Simulation summary

- InGa3Sb3As in Pmm2, +0.75% uniaxial strain along [100]: MACE-MPA-0 (machine-learned potential) energy relative to the unstrained cell 0.310 meV/atom, uniaxial stress, positive in tension 0.441 GPa
- wurtzite CdS in P63mc, -2% uniaxial strain along [0001]: r2SCAN meta-GGA energy relative to the unstrained cell 1.947 meV/atom, uniaxial stress, positive in tension -1.216 GPa
- BaPb3O4 in I4mm, +1.5% uniaxial strain along [100], other dimensions held: r²SCAN+rVV10 energy relative to the unstrained cell 1.831 meV/atom, uniaxial stress, positive in tension 1.943 GPa
- orthorhombic strontium orthostannate (Sr₂SnO₄) in Cmce, No. 64, -2% biaxial strain in the (100) plane: MACE-MPA-0+D3(BJ) (machine-learned potential) energy relative to the unstrained cell 9.156 meV/atom, mean in-plane stress, positive in tension -5.009 GPa
- tetragonal Li₆S₂Se in I4/mmm, No. 139, +1.5% biaxial strain in the (001) plane: PET-OMAD-S+D3(BJ) (machine-learned potential) energy relative to the unstrained cell 1.922 meV/atom, mean in-plane stress, positive in tension 1.339 GPa
- wurtzite AlN in P63mc, -2.25% biaxial strain in the (11-20) plane: DFT-LDA energy relative to the unstrained cell 13.76 meV/atom, mean in-plane stress, positive in tension -8.994 GPa
- orthorhombic Cs₂HgClBr₃ in Immm, No. 71, -1% biaxial strain in the (100) plane: PET-OMAD-S (machine-learned potential) energy relative to the unstrained cell 0.823 meV/atom, mean in-plane stress, positive in tension -0.360 GPa
- K2Te in Fm-3m, +4.5% uniaxial strain along [001]: DFT-LDA energy relative to the unstrained cell 4.604 meV/atom, uniaxial stress, positive in tension 0.924 GPa
- trigonal CsTiO₆Cl in P312, No. 149, +2.4% biaxial strain in the (0001) plane, other dimensions held: r2SCAN meta-GGA energy relative to the unstrained cell 13.77 meV/atom, mean in-plane stress, positive in tension 5.694 GPa
- orthorhombic Si₂GeSn in Fmm2, No. 42, +0.5% uniaxial strain along [001]: GFN1-xTB (tight binding) energy relative to the unstrained cell 0.098 meV/atom, uniaxial stress, positive in tension 0.250 GPa
- wurtzite zinc telluride in P6₃mc, No. 186, -1.2% biaxial strain in the (10-10) plane: r2SCAN meta-GGA energy relative to the unstrained cell 2.517 meV/atom, mean in-plane stress, positive in tension -1.189 GPa
- c-boron phosphide, +2% uniaxial strain along [110], other dimensions held: r2SCAN meta-GGA energy relative to the unstrained cell 5.803 meV/atom, uniaxial stress, positive in tension 7.803 GPa
- orthorhombic cesium peroxide (CsO) in Cmce, No. 64, +2.25% uniaxial strain along [010], other dimensions held: GGA-PBEsol energy relative to the unstrained cell 1.613 meV/atom, uniaxial stress, positive in tension 0.886 GPa
- tetragonal calcium tungsten oxide (CaWO₄) in I4₁/a, No. 88, +2.25% shear strain between [001] and [110]: SOGGA energy relative to the unstrained cell 0.559 meV/atom, shear stress 0.620 GPa
- trigonal selenium in P3₁21, No. 152, +1.6% biaxial strain in the (11-20) plane: r²SCAN+rVV10 energy relative to the unstrained cell 2.365 meV/atom, mean in-plane stress, positive in tension 0.916 GPa
- trigonal hafnium niobium carbide (Hf₂NbC₃) in P3̄m1, No. 164, +1.6% uniaxial strain along [0001], other dimensions held: MACE-MPA-0 (machine-learned potential) energy relative to the unstrained cell 5.233 meV/atom, uniaxial stress, positive in tension 8.516 GPa
- rhombohedral cadmium mercury zinc selenide (CdHg₂Zn₂Se₅) in R3m, No. 160, +3.6% biaxial strain in the (0001) plane: Stillinger-Weber (force field) energy relative to the unstrained cell 22.35 meV/atom, mean in-plane stress, positive in tension 3.760 GPa
- tetragonal scandium aluminum nitride (ScAlN₂) in P4̄m2, No. 115, -1% biaxial strain in the (110) plane: PET-MAD-S 1.6+D3(BJ) (machine-learned potential) energy relative to the unstrained cell 1.298 meV/atom, mean in-plane stress, positive in tension -1.831 GPa
- monoclinic PtSSe in C2/m, No. 12, +1.2% biaxial strain in the (100) plane: r²SCAN+D3(BJ) energy relative to the unstrained cell 3.734 meV/atom, mean in-plane stress, positive in tension 2.333 GPa
- hcp Mg in P63/mmc, -3.6% uniaxial strain along [11-20]: WC (remark: doubtful) energy relative to the unstrained cell 5.160 meV/atom
- trigonal Zn₂Hg₄Se₅Te in P3m1, No. 156, +3% biaxial strain in the (10-10) plane: Stillinger-Weber (force field) energy relative to the unstrained cell 12.24 meV/atom, mean in-plane stress, positive in tension 2.387 GPa
- wurtzite zinc(II) oxide in P6₃mc, No. 186, -1.5% biaxial strain in the (10-10) plane: r2SCAN meta-GGA energy relative to the unstrained cell 3.093 meV/atom, mean in-plane stress, positive in tension -2.771 GPa
- rhombohedral PbB₂SnO₆ in R3̄, No. 148, +2% uniaxial strain along [0001]: r2SCAN meta-GGA energy relative to the unstrained cell 1.131 meV/atom, uniaxial stress, positive in tension 1.516 GPa
- BN in Fmm2, +3% shear strain between [100] and [010]: DFT-LDA energy relative to the unstrained cell 0.316 meV/atom, shear stress 0.386 GPa